## C2 La5 Si1 Sn1 Y1 in Immm
WC results
density of states within about 0.4 eV of the Fermi energy: 0.550 states/eV per atom

## Ni2 Pd1 V1 in P4/mmm
PBEsol results
density of states within about 0.4 eV of the Fermi energy: 1.079 states/eV per atom
spin polarization near the Fermi level: 64.06 %
highest Γ-point phonon frequency of the simulation cell: 268.1 1/cm
maximum spin magnetic moment on a single atom: 1.018 μ_B
mixing energy relative to VPd3 and VNi3 in the Pm-3m structure: 40.12 meV per atom

## Ga3 Hf1 in Fmmm
r2SCAN+SOC results
density of states within about 0.4 eV of the Fermi energy: 0.259 states/eV per atom

## Zr2Ge in P4/nmm
r2SCAN+D3(BJ)-ATM+SOC results
density of states within about 0.4 eV of the Fermi energy: 0.672 states/eV per atom

## Ag1 Ge1 La1 Mg1 Si1 in C2221
LDA results
density of states within about 0.4 eV of the Fermi energy: 0.413 states/eV per atom
mixing energy relative to MgLaAgSi2 and MgLaAgGe2 in the I-4m2 structure: 1.633 meV per atom

## Mg2Hf3ZrIn6 in I4mm
PBEsol results
density of states within about 0.4 eV of the Fermi energy: 0.538 states/eV per atom
highest Γ-point phonon frequency of the simulation cell: 229.4 1/cm
mixing energy relative to MgHf2In3 and MgZr2In3 in the P4/mmm structure: -0.049 meV per atom

## TiV2Mo9 in Immm
LDA results
density of states within about 0.4 eV of the Fermi energy: 0.618 states/eV per atom

## Mo2 Re1 S3 Se2 Te1 in Cm
vdW-DF3-opt1 results
density of states within about 0.4 eV of the Fermi energy: 0.507 states/eV per atom